Simulation summary

crystal	system	functional	remark	change in specific resistance relative to the clean grain boundary [fΩ m²]	area-specific resistance [fΩ m²]	mean probability of electron backscattering at the interface [%]	Landauer conductance per unit area [×10¹⁵ S/m²]
F at the Σ3 (111)[1-10] symmetric tilt grain boundary (coherent twin) in fcc Ir	substituting for Ir, 1.3 solute atoms per nm²	r2SCAN + Landauer transport	this method missed its lab check on pure metals' clean boundaries; may not be converged	0.134	0.232	30.5	1.316